Within r2SCAN+rVV10, an O vacancy near the a-HfO2/monolayer-MoS2 interface (at a depth of 3.1 Å in amorphous HfO2 from interface 1, 3-fold coordinated by Hf) (remark: one site in one model; shallow levels aren't counted; a lower structure may be missing) is found to have an equilibrium defect charge for any Fermi-level position within the band gap of monolayer MoS2 of 2 e.